DFT results

r2SCAN+rVV10 gives the reaction O-H* + AlMe2(OiPr) → O-AlMe(OiPr)* + CH4 (AlMe2(OiPr) = isopropoxodimethylaluminium) on a-SiO₂ (4.1 OH/nm²) (cell footprint 1.45 nm²) (remark: this method missed its lab check on barriers; one patch of a glass that a learned potential made; the adsorbed and transition states count from slightly different forms of the surface; the slab has a lower form) a surface reaction barrier starting from the adsorbed state of 0.60 eV.